Calculated properties

Task: estimate the LDA result for YCu3Al2 [P6/mmm].
Answer: ΔEf -0.37 eV/atom

Q: What does OFR2 give for NbWIr2 [Pmmm]?
A: The ΔEf is -0.42 eV/atom.

Q: What does HSE06 give for Cu2GeSTe2 [Imm2]?
A: The ΔEf is -0.21 eV/atom.

Q: What does r2SCAN give for Al2CO [I-42d]?
A: The ΔEf is -1.44 eV/atom.

Task: estimate the PBEsol result for Ru2PtAl3 [P4/mmm].
Answer: ΔEf -0.82 eV/atom

Task: estimate the r2SCAN result for AgCuSi [P-6m2].
Answer: ΔEf 0.24 eV/atom

Task: estimate the LDA result for SrAg2Te2 [P-3m1] (remark: doubtful: it includes the strain energy of another functional's geometry).
Answer: ΔEf -0.66 eV/atom

Q: What does SG4 give for Zn2Hg3STe4 [Cm]?
A: The ΔEf is -0.22 eV/atom.

Q: What does r2SCAN give for Pb5C2Ge2Sn [R3m]?
A: The ΔEf is 0.84 eV/atom.

Q: What does PBEsol give for IrNiCuAl3 [P4mm]?
A: The ΔEf is -0.61 eV/atom.

Task: estimate the PET-MAD-S 1.6 (machine-learned potential) result for Sc6Si2Te3Se [C2].
Answer: ΔEf -1.28 eV/atom

Q: What does SevenNet-0 (machine-learned potential) give for Y6AgAu3In2 [I4mm]?
A: The ΔEf is -0.68 eV/atom.